Formula  Symmetry  Theory  Refractive index at long wavelengths  Electronic permittivity  Refractive index at 589 nm  Birefringence at long wavelengths  Birefringence at 589 nm  Abbe number
monoclinic MnMgAs₂O₇  P2₁/c  r2SCAN+U shifted to the HSE06 gap  1.76  3.10  1.78  0.027  0.027  44
tetragonal BeZnSi₂N₄  I4̄  r2SCAN shifted to the HSE06 gap  2.09  4.37  2.13  0.002  0.001  46